Compound & Space group & Method & Calculated band gap [eV] \\
\hline
In2GaN3 & P-4m2 & r2SCAN0 & 1.99 \\